1. Ag$_{4}$S$_{2}$F (Cmcm): r2SCAN ε$_{2}$^inter(0.5 eV) 0.79, ε$_{2}$^inter(0.75 eV) 8.0, ε$_{2}$^inter(1 eV) 5.4, ε$_{2}$^inter(1.25 eV) 5.0, ε$_{2}$^inter(1.5 eV) 8.6, ε$_{2}$^inter(2 eV) 1.5